- trigonal MgBe$_{7}$S$_{5}$Se$_{3}$ (P3m1): DFT (r2SCAN) harmonic mean of the directional hole effective masses 0.584 m_0